{"formula": "GaAs", "sg": "R-3m", "xc": "CHGNet 0.3.0 (machine-learned potential)", "bulk elastic modulus [GPa]": 48, "experimental value": "GaAs (zincblende, F-43m): bulk modulus 74.8 GPa"}
{"formula": "Y2Sc2GaN5", "sg": "R3m", "xc": "MACE-MPA-0 (machine-learned potential)", "bulk elastic modulus [GPa]": 178}
{"formula": "Ti2NbVSi4", "sg": "Pmmm", "xc": "PBE", "bulk elastic modulus [GPa]": 148}
{"formula": "TiVC2", "sg": "Fd-3m", "xc": "GFN1-xTB (tight binding)", "bulk elastic modulus [GPa]": 247}
{"formula": "wurtzite MgTe", "xc": "r2SCAN", "bulk elastic modulus [GPa]": 38}
{"formula": "2H-AlP", "xc": "PBE", "bulk elastic modulus [GPa]": 82, "experimental value": "AlP (F-43m): bulk modulus 95 GPa"}
{"formula": "Ge3As4", "sg": "P-43m", "xc": "LDA", "bulk elastic modulus [GPa]": 59}
{"formula": "CoNiAl2", "sg": "Fm-3m", "xc": "PBE", "bulk elastic modulus [GPa]": 162}
{"formula": "NiO", "sg": "R-3m", "xc": "SevenNet-l3i5 (machine-learned potential)", "bulk elastic modulus [GPa]": 159, "experimental value": "bulk modulus 173.3 GPa (trigonal, single crystal, 296 K, adiabatic, Hill average, ultrasonic pulse)"}
{"formula": "HfGe2SiO8", "sg": "Pm", "xc": "MACE-MPA-0 (machine-learned potential)", "bulk elastic modulus [GPa]": 217}
{"formula": "In2GaAlSb4", "sg": "Pmm2", "xc": "SevenNet-l3i5 (machine-learned potential)", "bulk elastic modulus [GPa]": 36}
{"formula": "In2GeSiO7", "sg": "Cm", "xc": "PBE", "bulk elastic modulus [GPa]": 130}